DFT results

C10H14CdN4O4(0 1 1) (P-1, triclinic), H termination above H (out of NH2), C, C (out of CN), C, H, N (out of CN), NH (out of NH2), H and C, from the bulk band edges; HSE06; ionization energy: 6.09 eV
C14H14Cl2N4Zn(1 0 -1) (P21, monoclinic), H termination above H, from the bulk band edges; r²SCAN+rVV10; ionization energy: 6.31 eV
Mn2Sr5N6(1 1 -1) (C2/c, monoclinic), Sr (out of SrN) termination above N (out of SrN) and Sr, from the bulk band edges; HSE06; ionization energy: 3.84 eV
barium divanadate (Ba2V2O7) (C2/m, monoclinic), (0 1 0)-oriented surface, Ba termination above 2 O, from the bulk band edges; r2SCAN; ionization energy: 5.14 eV
GdAlO3 (R-3c), (11-20) surface, ending in 2 O over O, from the bulk band edges; r2SCAN; ionization energy: 7.04 eV
V2MnAg2BaO8(10-10) (P-3, trigonal), O (out of AgVO2) termination above AgVO (out of AgVO2) and O, from the bulk band edges; HSE06; ionization energy: 6.92 eV
BaPt4As6 (C2/c), (110) surface, ending in half a plane of Pt over Pt, from the bulk band edges; r2SCAN; ionization energy: 4.87 eV
monoclinic dysprosium sesquioxide(1 0 0) (C2/m, monoclinic), half a layer of O termination above DyO, from the bulk band edges; r2SCAN (remark: 4f levels left out); ionization energy: 6.56 eV